{"compound": "monoclinic Hf2TiCrN4 (hafnium titanium chromium nitride)", "space_group": "P2/m, No. 10", "method": "GGA-PBE", "density of states within about 0.4 eV of the Fermi level [states/eV per atom]": 0.419, "largest spin moment on one atom [μB]": 1.715}
{"compound": "LuW6Sn6", "space_group": "P6/mmm", "method": "r²SCAN", "density of states within about 0.4 eV of the Fermi level [states/eV per atom]": 0.484}